First-principles data

* Cu2BiRbCl6 (space group R-3): r²SCAN+rVV10 NN Cu–Cl separation 2.21 Å, NN Bi–Cl separation 2.73 Å, NN Rb–Cl separation 3.21 Å
* CsCaHgCl5 (space group C2/c): r²SCAN+rVV10 average Bader volume per Cs atom 37.9 Å^3, average Bader volume per Ca atom 13.2 Å^3, average Bader volume per Hg atom 25.3 Å^3, average Bader volume per Cl atom 35.1 Å^3
* Mo3Zr (space group P4/mmm): r²SCAN resistivity–mean free path product along the worst axis 7.96 ×10⁻¹⁶ Ω m²
* AuMoTa2 (space group P4/mmm): r²SCAN unscreened Drude plasma energy 4.82 eV, lowest bulk plasmon energy 14.88 eV, absorptance averaged over the solar spectrum in the opaque limit 44 %, T_lum (film thickness 10 nm) 18 %, width of the hyperbolic region 0.00 eV, ⟨ε_2^inter⟩ (800–2500 nm) 31
* SnInPt5 (space group P4/mmm): r²SCAN NN Pt–Sn separation 2.70 Å, NN Pt–In separation 2.82 Å
* ZnPd3Sr4 (space group Pmm2): r²SCAN reflection dip wavelength λ_dip 410 nm, reflectance R(λ_dip) 40 %
* Sr2Eu(AsO4)2 (space group R-3m): r²SCAN orbital-resolved DOS at E_F for Sr 4d (eV⁻¹ per Sr atom) 0.00, orbital-resolved DOS at E_F for Eu 5d (eV⁻¹ per Eu atom) 0.00, orbital-resolved DOS at E_F for Eu 4f (eV⁻¹ per Eu atom) 0.68, orbital-resolved DOS at E_F for As 4s (eV⁻¹ per As atom) 0.00, orbital-resolved DOS at E_F for As 4p (eV⁻¹ per As atom) 0.00, orbital-resolved DOS at E_F for O 2p (eV⁻¹ per O atom) 0.001
* Yb2KF7 (space group Cmmm): r²SCAN shifted to the HSE06 gap long-wavelength index of refraction 1.39, electronic dielectric constant 1.94, real refractive index (589 nm) 1.40, birefringence Δn at long wavelengths 0.001, birefringence at 589 nm 0.001, Abbe coefficient 150
* AgV(SO4)2 (space group R-3): r²SCAN+U electron occupation of the 4d subshell per silver atom 10, Ag 4d-band center vs. VBM (occupied states) -1.49 eV, electron occupation of the 3d subshell per vanadium atom 3.1, V 3d-band center vs. VBM (occupied states) -2.13 eV, electron occupation of the 3p subshell per sulfur atom 1.2, S 3p-band center vs. VBM (occupied states) -7.52 eV
* RuFeCaAs2 (space group I-4m2): r²SCAN size of the As NMR quadrupolar coupling C_Q 22.6 MHz, highest pure quadrupole resonance frequency of arsenic 12.7 MHz
* CoNiPd4 (space group Cmmm): r²SCAN average Bader volume per Co atom 10.6 Å^3, average Bader volume per Ni atom 10.8 Å^3, average Bader volume per Pd atom 15.3 Å^3
* Zn4LaBa (space group Imm2): r²SCAN reflectance at 450 nm 55 %, reflectance at 550 nm 65 %, reflectance at 633 nm 61 %, reflectance at 650 nm 60 %
* InPtHfLi (space group F-43m): HSE06 calculated E_g (direct) 2.28 eV, calculated E_gap with SO coupling 1.41 eV, calculated lowest direct bandgap including spin-orbit interaction 2.20 eV
* VLiK2O4 (space group Cmc21): r²SCAN formation enthalpy -2.44 eV/atom
* K2Co(C2O4)2·6H2O (space group P21/c): r²SCAN+U+rVV10 electron occupation of the 2p subshell per carbon atom 1.9, C 2p-band center vs. VBM (occupied states) -6.80 eV, electron occupation of the 2p subshell per oxygen atom 4.9, O 2p-band center vs. VBM (occupied states) -3.96 eV
* La6TeSe3S2 (space group C2/m): r²SCAN+rVV10 NN La–S separation 2.93 Å, NN La–Se separation 2.95 Å, NN La–Te separation 3.13 Å
* Ga3In2Y3O12 garnet: r²SCAN energy separation between the two highest valence bands 0.00 eV
* Nb3Rb2F9 (space group C2/m): r²SCAN cell volume per atom 17.6 Å^3/atom
* PtCoSi4 (space group P4/mmm): r²SCAN orbital-resolved DOS at E_F for Co 3d (eV⁻¹ per Co atom) 0.25, orbital-resolved DOS at E_F for Pt 5d (eV⁻¹ per Pt atom) 0.087, orbital-resolved DOS at E_F for Si 3p (eV⁻¹ per Si atom) 0.15
* C15H20N2O (space group Cc): r²SCAN+rVV10 shifted to the HSE06 gap optical absorption edge at 1 μm⁻¹ (direct transitions only) 4.36 eV, calculated energy difference ΔE (absorption onset minus band gap) 0.03 eV, optical absorption edge at 10 μm⁻¹ (direct transitions only) 4.38 eV, linear absorption coefficient (direct transitions, 589 nm) 0.00 per μm, ideal solar cell efficiency for a 0.5 μm thick absorber with direct absorption only 0.0 %
* MgCaSrF6 (space group P-31c): HSE06 calculated band gap E_g 9.06 eV
* InZn2Pd4Ti (space group P4/mmm): r²SCAN average Bader volume per Ti atom 9.9 Å^3, average Bader volume per Pd atom 18.1 Å^3, average Bader volume per Zn atom 12.3 Å^3, average Bader volume per In atom 14.8 Å^3
* Zn2Au3 (space group Fdd2): r²SCAN G 34.7 GPa, modulus of elasticity 96.1 GPa, ν 0.38, mass per unit volume 14.9 g/cc, bulk modulus 137 GPa, A_U 0.42
* AgTiB (space group R-3m): r²SCAN g(E_F) 0.45 per eV per atom
* Al4InAu3Sr2 (space group P-4m2): r²SCAN G 33.2 GPa, modulus of elasticity 87.0 GPa, ν 0.31, mass per unit volume 7.51 g/cc, bulk modulus 76.0 GPa, A_U 0.34
* EuNa2F6 (space group Amm2): r²SCAN depth of the opposite-spin VBM below the overall VBM 0.19 eV, onset of opposite-spin states above the bottom of the conduction band 3.99 eV
* Y3CS2 (space group Immm): r²SCAN cell volume per atom 19.8 Å^3/atom
* LuRuB2 (space group Pnma), 99Ru Mössbauer spectrum: r²SCAN Ru Mössbauer isomer shift with respect to ruthenium metal -0.17 mm/s, Ru quadrupole coupling constant 0.45 mm/s, Ru-site V_zz 5.85 ×10²¹ V/m², electric field gradient asymmetry η at the ruthenium nucleus 0.87
* C8H14N2O7 (space group P-1): r²SCAN+rVV10 electron occupation of the 2p subshell per carbon atom 2.5, C 2p-band center vs. VBM (occupied states) -5.31 eV, electron occupation of the 1s subshell per hydrogen atom 0.5, H 1s-band center vs. VBM (occupied states) -6.31 eV, electron occupation of the 2p subshell per oxygen atom 4.8, O 2p-band center vs. VBM (occupied states) -3.63 eV
* UCs4Ge8O20 (space group P21/c): r²SCAN+U electron occupation of the 5p subshell per cesium atom 6.0, Cs 5p-band center vs. VBM (occupied states) -8.69 eV, electron occupation of the 6d subshell per uranium atom 1.4, U 6d-band center vs. VBM (occupied states) -5.16 eV, electron occupation of the 5f subshell per uranium atom 2.7, U 5f-band center vs. VBM (occupied states) -1.11 eV
* NiLa6Ge2S14 (space group P3): r²SCAN dE_g/dP -19.3 meV/GPa, calculated change in band gap per unit volumetric strain 1.22 eV, calculated hydrostatic deformation potential of the lowest direct gap (dE/d ln V) 1.21 eV, slope of ln(magnetic moment) vs. ln(volume) -0.02, bulk modulus 63.2 GPa
* ordered Sr0.5Ca2.5Cd2 (space group P4/mmm): r²SCAN cell volume per atom 31.9 Å^3/atom